First-principles data

## Nb2SnC MAX phase, (0001) facet, slab: large
r2SCAN results
E_ad of F using r²SCAN: -2.352 eV

## NdNi2Ge2 [No. 139], (103) facet
r2SCAN results
E_ad of F using r²SCAN: -1.719 eV

## Ti5Ga3O [P63/mcm], (11-22) surface
r2SCAN results
E_ad of F using r²SCAN: -2.639 eV

## HfZrNiP [No. 11]
r2SCAN results
remark: −1.85 eV on another face
E_ad of F using r²SCAN: -2.279 eV

## Hf8C5 [No. 166]
r2SCAN results
remark: −3.24 eV on another face
E_ad of F using r²SCAN: -2.927 eV

## NdFe5Ga7 [No. 44], (001) facet
r2SCAN results
E_ad of F using r²SCAN: -1.427 eV

## Zr3ON [No. 12], slab: large
r2SCAN results
E_ad of F using r²SCAN: -2.567 eV

## Ta3Al3C [No. 227], (111) facet
r2SCAN results
E_ad of F using r²SCAN: -2.123 eV

## ZrCu4Si2 [No. 136], (211) facet
r2SCAN results
E_ad of F using r²SCAN: -1.782 eV

## ZrNbAg [No. 129], (001) facet
r2SCAN results
E_ad of F using r²SCAN: -1.522 eV

## HfZr4N [C2/c], (100) surface
r2SCAN results
E_ad of F using r²SCAN: -3.282 eV

## Ti2WGa [No. 123], (110) facet, slab: large
r2SCAN results
E_ad of F using r²SCAN: -2.46 eV

## Fe2MoAl [No. 225], (110) facet
r2SCAN results
E_ad of F using r²SCAN: -1.081 eV

## HfMoMn [No. 74], (103) facet
r2SCAN results
E_ad of F using r²SCAN: -2.566 eV

## DyFe5B2 [Immm], (103) surface
r2SCAN results
E_ad of F using r²SCAN: -2.069 eV

## NbMn2Ni9 [No. 123], (113) facet
r2SCAN results
E_ad of F using r²SCAN: -1.666 eV

## Mg2CuAl [Cmcm], (001) surface
r2SCAN results
E_ad of F using r²SCAN: -2.031 eV

## tetragonal Fe2B [No. 140], (211) facet
r2SCAN results
E_ad of F using r²SCAN: -1.001 eV

## La2IrCu3 [Fmmm], (111) surface
r2SCAN results
E_ad of F using r²SCAN: -2.479 eV

## HfReMn [No. 38], (100) facet
r2SCAN results
E_ad of F using r²SCAN: -2.787 eV

## MgHf2N3 [No. 62], (010) facet
r2SCAN results
E_ad of F using r²SCAN: -2.541 eV

## Fe3Al2Si3 [P-1], (010) surface
r2SCAN results
E_ad of F using r²SCAN: -1.196 eV

## Zr2TiSi2 [No. 127], (211) facet
r2SCAN results
E_ad of F using r²SCAN: -2.90 eV

## YZr3N4 [No. 221], (100) facet
r2SCAN results
E_ad of F using r²SCAN: -2.734 eV